Computed values

Formula, Case, Theory, Remark, Shortest bond length between an Sn atom of the adsorbate and an P atom of the surface [Å], Shortest bond length between an N atom of the adsorbate and an In atom of the surface [Å], Maximum adsorption-induced Sn–N bond length change [Å], Maximum adsorption-induced C–N bond length change [Å], Maximum adsorption-induced C–H bond length change [Å]
Sn(NMe2)4 adsorbed on bare InP(110), "coverage 0.68 per nm², intact", r²SCAN+rVV10, "partly dissociated, with a bond stretched by over 18%; at best metastable, as a reacted form is lower in r2SCAN+rVV10", 2.60, 2.25, 0.374, -0.024, 0.020